DFT results

We ran PBEsol on ZrGeSi2O8 (P1) and found that its ΔE relative to the C2 ordered structure (100% unlike pairs) is -1.482 meV atom⁻¹.
We ran r2SCAN on LaScHf2O7 (Immm) (C2 order with 67% unlike pairs) (remark: doubtful: it includes the strain energy of another functional's geometry) and found that its ΔE relative to the C2 ordered structure (100% unlike pairs) is -65.81 meV atom⁻¹.
We ran r2SCAN on YScSi2O7 (C2/c) (C2 order with 33% unlike pairs) and found that its ΔE relative to the C2 ordered structure (100% unlike pairs) is 21.78 meV atom⁻¹.
When ZnCdV2O7 (C2/m) (C2 order with 67% unlike pairs) is calculated with r2SCAN (remark: doubtful: it includes the strain energy of another functional's geometry), the ΔE relative to the C2 ordered structure (100% unlike pairs) is -2.594 meV atom⁻¹.
We ran PW91 on ZrGe2SiO8 (C2) (C2 order with 50% unlike pairs) (remark: doubtful: it includes the strain energy of another functional's geometry) and found that its ΔE relative to the C2 ordered structure (100% unlike pairs) is -6.458 meV atom⁻¹.